Computed values

Within r2SCAN+rVV10, a neutral P atom on N's site in InN (0001) surface, 2×2, In adatoms, otherwise adsorbate-free (1.30 nm² cell) (remark: includes a rearrangement of the surface) is found to have a mean length of the P atom's bonds to the host (in the fourth atomic layer) of 2.58 Å.